Calculated properties

tetragonal MnNiZn₂(110) slab [P4/mmm, tetragonal], 7.4 Å film / PBEsol (remark: doubtful: it includes the strain energy of another functional's geometry) / surface energy 1.89 J/m2
tetragonal PtZnAl₄(100) slab [I422, tetragonal], 6.1 Å film / PET-OMat-S (machine-learned potential) / surface energy 0.90 J/m2
orthorhombic ordered Cs₀.₅Rb₀.₅PbCl₁.₅I₀.₅Br [Pmm2, orthorhombic] / PBE (remark: doubtful: it includes the strain energy of another functional's geometry) / energy of formation -1.53 eV/atom
trigonal ordered Cd₀.₅Zn₀.₅S(112̄0) slab [P3m1, trigonal], 7.9 Å film / PBEsol / surface energy 0.37 J/m2
tetragonal ordered PbS₀.₅Se₀.₅(110) slab [P4/mmm, tetragonal], 12.0 Å film / TPSS (remark: doubtful: it includes the strain energy of another functional's geometry) / surface energy 0.16 J/m2
triclinic Al₈C₃Si₃ [P1̄, triclinic], neutral vacancy on the Si sublattice (8-fold site), 28-atom cell / r2SCAN+rVV10 / density of states within about 0.4 eV of the Fermi level 0.225 states/eV per atom
trigonal CuInTe₂ (copper indium telluride) [P3m1, trigonal], (112̄0) face, 6.6 Å film / RPBE / electron affinity 4.19 eV
trigonal ordered In₀.₂₅Ga₀.₇₅Se [P3m1, trigonal], Zn substituting for In, 1 in 4 / LDA (remark: doubtful: it includes the strain energy of another functional's geometry) / substitution energy 0.52 eV